Y2Sc4InN7 (space group Imm2), neutral In-on-Y antisite (site 2 of 2), 28-atom cell, from the pure elements | DFT (LDA) (remark: doubtful: it includes the strain energy of another functional's geometry) | defect formation energy: 4.27 eV